Computed values

Crystal, Space group, System, Functional, Remark, Result
CH2CH* + O* → CH2C* + OH* step on the (110) surface of Mo, -, -, harmonic transition-state theory on RPBE//rev-vdW-DF2, -, "log10(kf/s⁻¹) at 200 °C, per site at unit coverages -1.9; log10(kf/s⁻¹) at 300 °C, per site at unit coverages 0.7; log10(kf/s⁻¹) at 400 °C, per site at unit coverages 2.6; log10(k_rev/s⁻¹) at 300 °C, per site at unit coverages 8.4"
ferroelectric LiTaO3, R3c, Ge on Li's site, r2SCAN meta-GGA, -, QTAIM charge of the Ge atom with the defect in the +3 charge state 2.53 e; QTAIM charge of the Ge atom with the defect in the +1 charge state 1.40 e
hydroxylated (-111) surface of monoclinic ZrO2 with 4.5 bridging OH groups per nm², -, "S atom (in C2H5S; bonded to C, and to 2 Zr of the surface) of the adsorbed product of the step OH* + EtSH → SEt* + H2O, areal coverage of 0.75 per square nanometer", r²SCAN ΔSCF on r²SCAN+rVV10 geometries, "its lab check passed, but had no case like this; the product may have lower forms", "S 2p3/2 core-level binding energy (CLBE, from the surface's pre-adsorption vacuum level, aligned to one measured peak) 166.02 eV"
InGaZnO4 (R3m) containing 3.1×10²¹ cm⁻³ of Al_Ga defects (25% of Ga sites), -, "Ga and Zn ordered into separate layers, periodic impurities in the neutral charge state, lattice vectors from r2SCAN before doping, SOC off", HSE06 on r²SCAN geometries, this method missed its lab check, calculated doping-induced band gap change between the host-like band edges 0.125 eV
an isolated pair of neutral Ba and Pt atoms, -, "lowest electronic state found, spin-unrestricted", scalar-relativistic r²SCAN, -, S² expectation value at an internuclear distance of 0.9 Å 0.00; S² expectation value at an internuclear distance of 1 Å 0.00; S² expectation value at an internuclear distance of 1.1 Å 0.00; S² expectation value at an internuclear distance of 1.2 Å 0.00; S² expectation value at an internuclear distance of 1.3 Å 0.00; S² expectation value at an internuclear distance of 1.4 Å 0.00
Mo((CH3)3CN)(N(CH3)2)2 adsorbed on Mo/N-terminated β-Mo2N(001), -, -, r²SCAN+rVV10//rev-vdW-DF2, the same calculation in rev-vdW-DF2 missed its lab check, "formation energy taking Mo(s), CH4(g), NH3(g) and H2(g) as the reference states 3.97 eV"
gaseous C2H5F, -, name: fluoroethane, binary-encounter-Bethe (BEB) theory on Hartree-Fock orbitals with an ωB97M-V threshold, not checked against measurements; its ionization threshold is unsure, total ionisation cross section σ_ion for 200 eV electrons 5.17 Å²; total ionisation cross section σ_ion for 500 eV electrons 3.19 Å²; total ionisation cross section σ_ion for 1000 eV electrons 1.97 Å²
diamond-cubic germanium, -, "Re(Ge) defect, q = -1", r2SCAN meta-GGA, -, onsite force constant Φii of the rhenium atom along any direction 21.5 eV/Å²
a regular O atom near the interface of amorphous Al2O3 on amorphous InGa3Zn2O8, -, "1.9 Å into the amorphous Al2O3 from interface 1, total charge +1, reaction: O-H → H on another O, sought towards the channel's middle", HISS + transition-state theory with a kT/h prefactor, one path at one site in one model; may include a change elsewhere in the stack; not checked against measurements, "common logarithm of the forward rate coefficient in s⁻¹, with zero-point correction, at 125 °C 0.8; common logarithm of the forward rate coefficient in s⁻¹, with zero-point correction, at 400 °C 6.0; log10(k_rev/s⁻¹) with zero-point energy correction at 125 °C 5.8; log10(k_rev/s⁻¹) with zero-point energy correction at 400 °C 9.0"
gaseous SnH(NMe2)⁻, -, "doublet, anion of: (dimethylamido)hydridotin", ωB97X-D3(BJ), -, distance from central Sn to ligand H 1.799 Å; distance between the tin and nitrogen atoms 2.124 Å; hydrogen–tin–nitrogen angle 92 °
H_O (one H on an O site) in amorphous In-Ga-Zn oxide with In:Ga:Zn = 2:3:1, -, "EF − E_CBM = 0, vs. ½O2 and ½H2", DD-PBE0, "a learned potential made the glass; not checked against measurements; some of its traps are shallow in r2SCAN, and may ionise in a larger cell", "std. dev. of formation energy over sites, q = -1 0.58 eV"
MoOCl2 on Si-terminated tetragonal MoSi2(112), -, -, r²SCAN+rVV10//rev-vdW-DF2, "the same calculation in rev-vdW-DF2 missed its lab check on binding energies; some starts fell apart, so it may be short-lived", "ΔG_ads (harmonic approximation, 200 °C, 10 Pa) -2.82 eV; ΔG_ads (harmonic approximation, 300 °C, 10 Pa) -2.52 eV; ΔG_ads (harmonic approximation, 400 °C, 10 Pa) -2.22 eV"
reaction Al(CH3)2(Cp)* → Al(CH3)2* + (Cp)* on Al/Ir-terminated IrAl(110), -, -, harmonic transition-state theory on optB88-vdW//rev-vdW-DF2, the same calculation in rev-vdW-DF2 missed its lab check on barriers, "lg(k_fwd/s⁻¹) at 200 °C 8.3; lg(k_fwd/s⁻¹) at 300 °C 9.3; lg(k_fwd/s⁻¹) at 400 °C 9.9; log10(k_rev/s⁻¹) at 300 °C, per site at unit coverages 9.3; log10 of the reactive sticking probability at 300 °C 0.0"
"loss of one H atom from adsorbed CH3C(CH)CH3 to the Ir(111) surface, leaving CH3C(C)CH3* and H*", -, -, harmonic transition-state theory on r²SCAN+rVV10//rev-vdW-DF2, the same calculation in rev-vdW-DF2 missed its lab check on barriers, "lg(k_fwd/s⁻¹) at 200 °C 13.0; lg(k_fwd/s⁻¹) at 300 °C 13.1; lg(k_fwd/s⁻¹) at 400 °C 13.1; log10(k_rev/s⁻¹) at 300 °C, per site at unit coverages 5.3"
clean AlN(10-10) slab, -, "F atom (in F4W; bonded to W, and to Al of the surface; one of 2 alike) of reacted WF6 (split into F4W (on Al and N) and 2 × F (on Al)), areal coverage of 1.08 per square nanometer", r²SCAN on r²SCAN+rVV10 geometries, other products may be lower, "Bader charge on F in the ground state -0.83 e; F Bader charge (core-hole state, incl. hole charge) -0.05 e; gain in QTAIM electron population of the adsorbate due to the core hole (exaggerates the charge transfer) 0.24"
tetragonal P42/nmc ZrO2 with Sr substituting 3.12% of the cation sites and charge-compensating vacancies on 1.56% of the O sites, -, "0% biaxial strain relative to the polar phase's (111) plane, lowest-energy orientation for this phase, one Zr31SrO63 SQS cell", DFT (PBEsol), the same calculation in r2SCAN+rVV10 missed its lab check, energy referenced to the polar Pca21 film 17.7 meV per formula unit